Calculated properties

ωB97M-V with measured sublimation enthalpies predicts that the reaction Rh(C2H4)2Cp(g) + 23/2 H2(g) → Rh(s) + 9 CH4(g) (remark: this method missed its lab check) has a heat of reaction at 298 K (ΔH) of -10.12 eV.
DFT-LDA gives wurtzite Al0.75Sc0.25N doped with 2.08% Gd on the cation sites (cell and ions relaxed to zero stress, single Al35Sc12GdN48 SQS cell) an open-circuit longitudinal sound velocity along the c axis of 8.86 km s⁻¹.